{"formula": "monoclinic hafnium oxide", "case": "Y_Hf–S_O center, charge 0, spin 1/2, on the O site with 3 Hf at a mean 2.08 Å, about C1 symmetry, nucleus: Hf with 6 O at 2.07 to 2.19 Å and 1 S at 2.46 Å, 2.46 Å from the atom with the most spin", "xc": "PBEsol on HSE06 geometries", "remark": "this charge is never the stable one; the isotropic part lacks core polarization", "A_iso(¹⁷⁷Hf) [MHz]": -10.6, "dipolar ¹⁷⁷Hf hyperfine coupling constant T (A∥ = a_iso + 2T) [MHz]": -0.47}